Calculated properties

With r²SCAN, we obtain for the (11-20) surface of Pt2NiAgAl6 (P3m1) (6.3 Å thick) an average nearest-neighbor distance of 2.481 Å, a distance between the top and bottom atomic planes of the slab of 4.366 Å and a shortest interatomic distance d_min of 2.359 Å.